Zn4Cd6SeSTe8 (P1, triclinic), +0.5% biaxial strain in the (001) plane by MACE-MPA-0 (machine-learned potential) => mean atomic volume 32.1 Å^3/atom
Pb7Se3Te4 (R3m, rhombohedral) by MACE-MPA-0 (machine-learned potential) => mean atomic volume 33.1 Å^3/atom
RhCo3Ag2 (Amm2, orthorhombic) by GGA-PBEsol => mean atomic volume 13.2 Å^3/atom
YSc4AlN6 (P3m1) by HSE => mean atomic volume 11.3 Å^3/atom
Co4Sb4SeS3 (R3, rhombohedral) by HSE => mean atomic volume 16.7 Å^3/atom
Cu6Se (R-3m, rhombohedral) by GGA-PBEsol => mean atomic volume 12.6 Å^3/atom
Rb3NbO8 (I-42m, tetragonal) by GGA-PBEsol => mean atomic volume 16.5 Å^3/atom
BaZrPd2Sb2 (P-3m1, trigonal), +3% biaxial strain in the (0001) plane by r²SCAN => mean atomic volume 25.8 Å^3/atom
Cd2ZnSSe2 (Cmc21) by r²SCAN => mean atomic volume 25.4 Å^3/atom
Pb2SeS3 (Pma2, orthorhombic) by r²SCAN => mean atomic volume 24.7 Å^3/atom
SbS (P-3m1, trigonal), +1% biaxial strain in the (0001) plane by LDA => mean atomic volume 24.1 Å^3/atom
ZrCrSb (Pnma, orthorhombic), -0.8% uniaxial strain along [010] by r²SCAN => mean atomic volume 19.9 Å^3/atom